Simulation summary

formula; space group; case; functional; remark; result
a-In-Zn-O (cation ratio In:Zn = 1:2); -; Zn atom (bonded to 4 O at 1.95 to 2.01 Å), pristine, quenched model 3; r2SCAN meta-GGA; "such values missed their lab check; a learned potential made the glass"; "⁶⁷Zn quadrupole coupling constant (C_Q) 17.9 MHz; EFG tensor asymmetry 0.19"
reaction NiCp(NO)* → Ni(cyclo[CCHCHCHCH])(NO)* + H* on Al/Ni-terminated NiAl(110) precovered with 22.4 Ni per nm²; -; slab cell with a surface area of 0.94 nm²; r2SCAN+rVV10//rev-vdW-DF2; "the same calculation in rev-vdW-DF2 missed its lab check on clean surfaces' barriers; the surface itself rearranges; may include the slab's own magnetism; the layer rearranges into a higher form than its reference, and a lower one may exist; it binds differently on the clean surface"; change in transition-state energy from the clean surface, with both energies relative to the gas -1.61 eV
diamond (C); -; Ni_C defect, charge +1, spin 1/2, about C2v symmetry, nucleus: Ni with 4 C at 1.75 to 1.78 Å, part of the defect and with the most spin; r2SCAN on HSE06 geometries; not checked against measurements; C_Q(⁶¹Ni) -59.1 MHz
Co(CO)3(NO)* → Co(CO)3* + NO* step on Si-terminated CoSi2(111) already holding 2.7 N(CH3)2* per nm²; -; slab cell with a surface area of 1.12 nm²; harmonic transition-state theory on RPBE//rev-vdW-DF2; "any barrier to entering the layer is left out; DFT didn't follow the whole path; may be too fast, as any rise to the separated fragments isn't counted"; log10(reaction probability per collision from the gas) at 300 °C, site blocking by the layer ignored -18.2
a single Ag adatom at a B step (with a triangular microfacet) of Ti(0001); -; -; transition-state theory on RPBE with PBEsol's prefactor; the same calculation in r2SCAN+rVV10 missed its lab check on barriers; "jump rate per path parallel to the step at its foot, 25 °C 2.4e+09 s⁻¹; jump rate per path parallel to the step at its foot, 100 °C 8.5e+09 s⁻¹; jump rate per path parallel to the step at its foot, 250 °C 3.5e+10 s⁻¹"
a-Ga-Zn-O (Ga:Zn = 1:5) containing an O_i defect; -; at a site where it sits at charge 0 as a peroxide ion, one O bonded to Zn at 2.02, 2.03 and 2.10 Å, the other O to Zn at 1.96 and 2.16 Å, E_F at the CBM, referenced to ½O2; HSE06 (relaxed in HSE06); "a learned potential made the glass; not checked against measurements, and a related check on crystals missed; one site in one model; a lower form exists; includes a lasting rearrangement of the glass"; formation energy in charge state -2 -1.32 eV
zinc-blende GaAs; F-43m; Si on As's site next to a vacancy of As, charge -1, spin 1/2, about C1 symmetry, nucleus: Ga with 3 As at 2.50 to 2.62 Å and 1 Ga at 2.90 Å, 3.58 Å from the atom with the most spin; r2SCAN on HSE06 geometries; this charge is never the stable one; site spin magnetisation (Voronoi-cell integration) 0.040 electrons
Os2Al3; I4/mmm, tetragonal; -; r2SCAN meta-GGA; not checked against measurements; area-normalised bulk conductance in the ballistic limit ([110] direction, 300 K) 0.558 ×10¹⁵ S/m²